DFT results

the surface reaction Rh(CH2CHCH2)(CO)2(ads) + O(ads) → Rh(CH2CHCH)(CO)2(ads) + OH(ads) on Rh(211) bearing 7.5 preadsorbed O per nm² (surface cell area 1.07 nm²) was studied in rev-vdW-DF2 (remark: this method missed its lab check on clean surfaces' barriers; the layer rearranges into a higher form than its reference, and a lower one may exist; it binds differently on the clean surface), where its energy of the transition state less that on the clean surface, both relative to the gas equals 2.46 eV. the splitting of surface-bound MoO2Cl2 into adsorbed MoO2Cl and one chlorine adatom on the silicon-terminated (110) face of Mo3Si precovered with 17.7 molybdenum atoms per square nanometer (surface cell area 1.35 nm²) was studied in rev-vdW-DF2 (remark: this method missed its lab check on clean surfaces' barriers; the clean surface's value is doubtful), where its energy of the transition state less that on the clean surface, both relative to the gas equals -4.64 eV. Within RPBE//rev-vdW-DF2, the reaction H2* → 2 H* on Al/Ni-terminated NiAl(110) precovered with 14.9 H per nm² (0.94 nm² cell) (remark: DFT didn't follow the whole path; it binds differently on the clean surface) is found to have an energy of the transition state less that on the clean surface, both relative to the gas of 0.07 eV. the reaction AlH3(N(CH3)3)* → AlH3* + N(CH3)3* on Al/Sc-terminated Al3Sc(111) precovered with 2.5 acac per nm² (2.03 nm² cell, acac: acetylacetonate) was studied in rev-vdW-DF2 (remark: this method missed its lab check on clean surfaces' barriers; the barrier may be too high, as the path starts above the reactants' lowest state; the clean surface's cell may differ in width), where its energy of the transition state less that on the clean surface, both relative to the gas equals 1.27 eV. the reaction Ru(EtCp)(dmpd)* → Ru(EtCp)* + dmpd* on Ru(10-15) precovered with 1.2 (EtCp) per nm² (1.69 nm² cell, dmpd: 2,4-dimethylpentadienyl) was studied in optB88-vdW//rev-vdW-DF2 (remark: the same calculation in rev-vdW-DF2 missed its lab check on clean surfaces' barriers; the clean surface was searched harder than the layer), where its energy of the transition state less that on the clean surface, both relative to the gas equals 0.21 eV. the decomposition of adsorbed Ir(Me-amd)(CO)2 into Ir(CH3NC(CH3)NCH2)(CO)2* plus H* on iridium ((111) facet) preloaded with 23.0 B per square nanometre (1.61 nm² cell, Me-amd: N,N'-dimethylacetamidinate) was studied in rev-vdW-DF2 (remark: this method missed its lab check on clean surfaces' barriers; the surface itself rearranges; the layer rearranges into a lower form than its reference; the search may have missed a lower arrangement of the layer; it binds differently on the clean surface), where its energy of the transition state less that on the clean surface, both relative to the gas equals 0.97 eV. Within optB88-vdW//rev-vdW-DF2, the reaction CH3OH* → CH3O* + H* on Mo(321) precovered with 1.2 C6H6 per nm² (1.67 nm² cell) (remark: the same calculation in rev-vdW-DF2 missed its lab check on clean surfaces' barriers; the clean surface's cell may differ in width) is found to have an energy of the transition state less that on the clean surface, both relative to the gas of 0.06 eV. Within optB88-vdW//rev-vdW-DF2, the elementary step Ni(PF3)4* → Ni(PF3)3* + PF3* on NiSi(111) (Ni/Si termination) precovered with 1.9 PF3 per nm² (surface cell area 1.54 nm²) (remark: the same calculation in rev-vdW-DF2 missed its lab check on clean surfaces' barriers; the clean surface was searched harder than the layer) is found to have an energy of the transition state less that on the clean surface, both relative to the gas of -0.12 eV. Within rev-vdW-DF2, the Si3H8* + Br* → SiH3SiH2SiH2* + HBr* step on Si-terminated WSi2(112) (tetragonal phase) at 6.4 nm⁻² Br precoverage (surface cell area 1.24 nm²) (remark: this method missed its lab check on clean surfaces' barriers; the layer has a lower arrangement that the search missed; the barrier may be too high, as the path starts above the reactants' lowest state; the surface itself rearranges; the layer rearranges into a higher form than its reference, and a lower one may exist) is found to have an energy of the transition state less that on the clean surface, both relative to the gas of 1.69 eV. the decomposition of Co(CH2CHCH2)(CO)3* to Co(CH2CHCH)(CO)3* + H* over Co/Si-terminated CoSi(100) in the presence of coadsorbed CO (3.8 nm⁻²) (surface cell area 1.56 nm²) was studied in RPBE//rev-vdW-DF2 (remark: the clean surface was searched harder than the layer; the clean surface's value is doubtful; the clean surface's cell may differ in width; it binds differently on the clean surface), where its energy of the transition state less that on the clean surface, both relative to the gas equals 1.14 eV. Within r²SCAN+rVV10//rev-vdW-DF2, the splitting of adsorbed Si3H8 into adsorbed SiH3SiH2SiH2 and one hydrogen adatom on Si-terminated NbSi2(10-12) with silicon predeposited at an areal density of 13.7 atoms/nm² (surface cell area 1.53 nm²) (remark: the same calculation in rev-vdW-DF2 missed its lab check on clean surfaces' barriers; the layer has a lower arrangement that the search missed; it binds differently on the clean surface) is found to have an energy of the transition state less that on the clean surface, both relative to the gas of 1.58 eV. dissociation of adsorbed SiH3N(CH3)2 into adsorbed SiH2N(CH3)2 and adsorbed H on Si-terminated MnP-type RhSi(011) (axes b < a < c) precovered with 12.6 Si atoms/nm² (surface cell area 1.58 nm²) was studied in optB88-vdW//rev-vdW-DF2 (remark: the same calculation in rev-vdW-DF2 missed its lab check on clean surfaces' barriers; the search may have missed a lower arrangement of the layer; it binds differently on the clean surface), where its energy of the transition state less that on the clean surface, both relative to the gas equals 1.21 eV.